Simulation summary

Q: What does DFT (PBEsol) give for PtCuSn6 (space group R-3)?
A: The calculated band gap is 0.00 eV.

Q: What does HSE06 hybrid DFT give for TaV$_2$Ge$_6$ (space group C222)?
A: The calculated band gap is 0.00 eV.

Task: estimate the HSE06 hybrid DFT result for MgCd$_3$S$_2$Te$_2$ (space group Pmm2).
Answer: calculated band gap 1.77 eV

Task: estimate the r²SCAN-L result for Al$_4$PtCo$_3$ (space group Pmmm).
Answer: calculated band gap 0.00 eV

Task: estimate the HSE06+D3(BJ) result for C$_2$H$_{16}$Ga$_9$N (space group P2$_1$).
Answer: calculated band gap 2.43 eV

Q: What does GW (G₀W₀@r²SCAN) give for a two-dimensional structure of PbFI (in-plane uniaxial ε = +2%, ⊥ shortest lattice translation)?
A: The calculated band gap is 3.94 eV.

Q: What does HSE12s give for ZnSbAs (space group P2$_1$3) (under 1 GPa)?
A: The calculated band gap is 0.00 eV.

Q: What does HSE06 hybrid DFT give for Pd3Ge (space group Fm-3m)?
A: The calculated band gap is 0.00 eV.

Q: What does v2-sregTM give for SnZrSSe$_3$ (space group Cm) (-0.8% biaxial strain parallel to (100))?
A: The calculated band gap is 0.00 eV.

Q: What does HSE06 hybrid DFT give for PdNb$_3$O$_8$ (space group Cm)?
A: The calculated band gap is 0.00 eV.

Task: estimate the DD-RSH-CAM result for AlSBr (space group P2$_1$/m) (at the lattice parameters of AlSCl).
Answer: calculated band gap 4.82 eV

Task: estimate the SCAN+rVV10 result for GaHf$_2$C (space group R3m) (under 2 GPa).
Answer: calculated band gap 0.00 eV

Task: estimate the PBEsol+U result for ErOF (space group Cmme).
Answer: calculated band gap 2.78 eV

Task: estimate the DFT (PBEsol) result for TaCo6Ag5 (space group Cmmm).
Answer: calculated band gap 0.00 eV

Q: What does HSEsol give for Ga$_2$In$_3$N$_4$As (space group I$\bar{4}$m2)?
A: The calculated band gap is 0.00 eV.

Q: What does DFT (PBEsol) give for CoPtNi (space group P3m1)?
A: The calculated band gap is 0.00 eV.

Task: estimate the DD-r²SCANH result for hexagonal CdSe (+6.75% shear deformation between [0001] and [11$\bar{2}$0]).
Answer: calculated band gap 1.80 eV
Experimentally, unstrained CdSe (P63mc) has a band gap of 1.7 eV (bulk).

Q: What does HSE06 hybrid DFT give for CdMg$_2$Se$_3$ (space group C2/m)?
A: The calculated band gap is 1.40 eV.

Task: estimate the HSE06 hybrid DFT result for ZnS (space group P63mc) (+0.75% uniaxial strain along [1-100]).
Answer: calculated band gap 3.37 eV
As measured, unstrained ZnS (β, F-43m) has a band gap of 3.66 eV.

Q: What does HSE06 hybrid DFT give for BaPbCl4 (space group P4/mmm)?
A: The calculated band gap is 4.28 eV.

Q: What does r2SCAN meta-GGA give for MgIn2CdCl6 (space group R3)?
A: The calculated band gap is 2.94 eV.

Task: estimate the DFT (PBEsol) result for ZrPt$_2$TeSe$_5$ (space group Cm).
Answer: calculated band gap 0.30 eV

Task: estimate the HSE06 hybrid DFT result for AlHf$_3$P (space group Cmcm).
Answer: calculated band gap 0.00 eV

Q: What does vdW-DF2 give for Al2V3Mo2 (space group R-3m)?
A: The calculated band gap is 0.00 eV.

Q: What does DFT (PBEsol) give for Sn2Au2Ag2SrBaSe8 (space group #3) ((001) biaxial strain, ε = +2%)?
A: The calculated band gap is 0.00 eV.

Task: estimate the HSE06+D3(BJ) result for C$_7$H$_5$Br$_2$NO$_2$ (space group P$\bar{1}$).
Answer: calculated band gap 3.68 eV

Task: estimate the DD-RSH-CAM result for Rb$_2$TeCl$_4$Br$_2$ (space group I4/mmm) (at the lattice parameters of Cs$_2$TeCl$_4$Br$_2$).
Answer: calculated band gap 4.37 eV

Q: What does HSE12s give for CSe$_2$ (space group Pbcn)?
A: The calculated band gap is 3.03 eV.

Q: What does HSE06 hybrid DFT give for Pd2 S2 Se1 Te1 (space group P1) (P1-ordered, unlike-pair fraction 67%)?
A: The calculated band gap is 1.05 eV.

Q: What does HSE06 hybrid DFT give for InPd$_2$Y$_2$ (space group P4/mbm)?
A: The calculated band gap is 0.00 eV.

Task: estimate the r2SCAN meta-GGA result for alpha-BeBr$_2$.
Answer: calculated band gap 5.85 eV

Task: estimate the DFT-LDA result for SnCuMn (space group I4mm) (under 8 GPa).
Answer: calculated band gap 0.00 eV